{"formula": "catamarcaite Cu₆GeWS₈", "case": "(101̄0) slab, terminated by a half layer of Cu₄S₄, with CuWS₂ beneath", "xc": "r²SCAN", "E_surf [J m-2]": 0.43}
{"formula": "Ba₂TaO₅", "sg": "Pnma", "case": "(001) slab, Ba-terminated, with O beneath, from the bulk band edges", "xc": "r²SCAN", "conduction band minimum below the vacuum level [eV]": 3.23}